Calculated properties

Task: estimate the optB88-vdW on rev-vdW-DF2 geometries result for an ordered monolayer of the sulfonic acid C6H6O3S (R-SO3H → RSO3* + ½ H2, R = phenyl) on clean copper (111) surface (3.64 molecules per nm², 1 per cell) (remark: this kind of calculation missed its lab check; such changes were mostly too negative; noisy by about 0.05 eV).
Answer: ΔΦ -0.62 eV

Q: What does BEEF-vdW on rev-vdW-DF2 geometries give for an ordered monolayer of the alcohol C4H10O (R-OH → RO* + H*, R = butyl, H* on a surface anion) on clean monoclinic HfO2(001) (3.79 molecules per nm², 1 per cell) (remark: this kind of calculation missed its lab check; such changes were mostly too negative)?
A: The work function change upon coating (vacuum level shift, no band bending) is -1.41 eV.